Simulation summary

(2×1)-reconstructed Si0.5Ge0.5(100) surface with every dimer atom capped by a single Cl, one impact of a neutral 25 eV Ar atom, incident along the surface normal, aim point 0.1 Å from the topmost Si, trajectory 0.64 Å from Cl (1.9 Å above the top) and 0.10 Å from a top Si, T = 0 K, depth measured down from the topmost host atom (negative above) / r2SCAN molecular dynamics (remark: one trajectory, not a mean) / kinetic energy of the slab (at 43.1 fs): 17.95 eV / kinetic energy of the slab (at 60.6 fs): 16.58 eV / kinetic energy of the slab (at 129.9 fs): 7.19 eV / kinetic energy of the slab (at 255.3 fs): 8.60 eV / kinetic energy of the slab (at 381.3 fs): 8.37 eV / kinetic energy of the slab (at 465.3 fs): 7.46 eV
clean monoclinic HfO2(-111) surface, one impact of a neutral 25 eV Kr atom, normal incidence (θ = 0°), target point 0.1 Å from the highest Hf atom, passing 1.69 Å from O at top level and 0.10 Å from Hf 0.9 Å beneath the top, slab held at 0 K, depth below the uppermost host atom (negative values above it) / r2SCAN molecular dynamics (remark: the total energy wasn't well conserved; one trajectory, not a mean) / kinetic energy of the slab (at 1.3 fs): 0.00 eV / kinetic energy of the slab (at 9.8 fs): 0.00 eV / kinetic energy of the slab (at 18.4 fs): 0.00 eV / kinetic energy of the slab (at 27 fs): 0.05 eV / kinetic energy of the slab (at 35.7 fs): 0.42 eV / kinetic energy of the slab (at 43.3 fs): 3.94 eV
monolayer WS2, one impact of a neutral 25 eV Ar atom, arriving at 90° to the surface plane, directed at a point 0.1 Å from the center of the broadest gap among the uppermost atoms, line of approach 1.73 and 1.87 Å from two top sulfur atoms, target at 0 K, depths beneath the host's outermost atom, negative toward the vacuum / r2SCAN molecular dynamics (remark: one trajectory, not a mean) / kinetic energy of the slab (at 80.7 fs): 4.67 eV / kinetic energy of the slab (at 164.4 fs): 7.44 eV / kinetic energy of the slab (at 195.8 fs): 6.69 eV / kinetic energy of the slab (at 204.8 fs): 6.20 eV / kinetic energy of the slab (at 222.1 fs): 7.95 eV / kinetic energy of the slab (at 265.1 fs): 6.18 eV
clean Cu(111) surface, one impact of a neutral 25 eV F atom, perpendicular impact on a slab at 0 K, lateral offsets of 0.71 and 1.90 Å from two uppermost Cu atoms, depth positive below the highest host atom and negative above / r2SCAN molecular dynamics (remark: one trajectory, not a mean) / kinetic energy of the slab (at 23.3 fs): 11.55 eV / kinetic energy of the slab (at 29.8 fs): 13.33 eV / kinetic energy of the slab (at 41.6 fs): 10.39 eV / kinetic energy of the slab (at 53.7 fs): 8.87 eV / kinetic energy of the slab (at 66.5 fs): 8.12 eV / kinetic energy of the slab (at 80 fs): 7.29 eV
Si(100)-(2×1), with one F on each dimer atom, one impact of a neutral 50 eV Ar atom, incident at 55° from the normal, on a line that passes 1.84 Å from F 1.5 Å above the top and 1.23 Å from F 1.5 Å above the top, slab at 0 K, depths below the host's highest atom, negative above it / r2SCAN molecular dynamics (remark: one trajectory, not a mean) / kinetic energy of the slab (at 0.8 fs): 0.00 eV / kinetic energy of the slab (at 5 fs): 0.00 eV / kinetic energy of the slab (at 9.2 fs): 0.00 eV / kinetic energy of the slab (at 13.4 fs): 0.01 eV / kinetic energy of the slab (at 17.6 fs): 0.10 eV / kinetic energy of the slab (at 21.9 fs): 0.53 eV
MgO(100) surface without adsorbates, one impact of a neutral 50 eV Ar atom, along the surface normal, projectile path 0.62 Å from O and 1.48 Å from Mg, each at the top of the surface, 0 K slab, depths from the highest atom of the host, negative above it / r2SCAN molecular dynamics (remark: one trajectory, not a mean) / kinetic energy of the slab (at 0.8 fs): 0.00 eV / kinetic energy of the slab (at 5 fs): 0.00 eV / kinetic energy of the slab (at 9.2 fs): 0.00 eV / kinetic energy of the slab (at 13.4 fs): 0.11 eV / kinetic energy of the slab (at 18 fs): 2.88 eV / kinetic energy of the slab (at 20.1 fs): 6.80 eV
bare a-Al2O3 surface, one impact of a neutral 15 eV Ar atom, normally incident, aimed 0.79 Å from O at depth 0.6 Å and 0.88 Å from Al at depth 1.2 Å, substrate temperature 0 K, depths relative to the highest substrate atom, negative above it / r2SCAN molecular dynamics (remark: the total energy wasn't well conserved; one trajectory, not a mean; a learned potential made the glass) / kinetic energy of the slab (at 70.8 fs): 6.92 eV / kinetic energy of the slab (at 93.1 fs): 6.79 eV / kinetic energy of the slab (at 117.1 fs): 6.18 eV / kinetic energy of the slab (at 159.1 fs): 5.25 eV / kinetic energy of the slab (at 537.1 fs): 1.80 eV
monolayer WSe2, one impact of a neutral 25 eV Ar atom, incidence angle 0°, b = 1.12 Å from the topmost Se and b = 1.16 Å from W 1.7 Å below the top, T_slab = 0 K, depth below the uppermost host atom, negative above / r2SCAN molecular dynamics (remark: one trajectory, not a mean) / kinetic energy of the slab (at 1.2 fs): 0.00 eV / kinetic energy of the slab (at 7.1 fs): 0.00 eV / kinetic energy of the slab (at 13 fs): 0.00 eV / kinetic energy of the slab (at 19.2 fs): 0.11 eV / kinetic energy of the slab (at 26.4 fs): 1.70 eV / kinetic energy of the slab (at 39.6 fs): 7.13 eV